Calculations on a vanadium substitutional on Al in ordered Ga0.875Al0.125As [F-43m, no. 216] (an ordered alloy, with the pure elements as reservoirs) with hybrid DFT (HSE06) (remark: a hybrid suits this metal reservoir poorly; not checked against measurements) yield a formation energy with Fermi level in mid gap of 0.61 eV, a most stable charge with Fermi level in mid gap of 0.00 e, a formation energy with Fermi level at valence band top (charge 0) of 0.61 eV and a formation energy with Fermi level at valence band top (charge -1) of 1.94 eV.